First-principles data

α-Al2O3(0001)-supported Rh_6 cluster (bare support), non-reacted adsorption configuration
functional: PBEsol
remark: the same calculation in r2SCAN+rVV10 missed its lab check; the flat form isn't level
energy of the heaped or upright form less the flat-lying form: 0.26 eV

Sb_4/α-cristobalite SiO2(101), F coverage 4.9 per nm², non-reacted adsorption configuration
functional: r2SCAN+rVV10
remark: this method missed its lab check; the flat form isn't level
energy of the heaped or upright form less the flat-lying form: -1.66 eV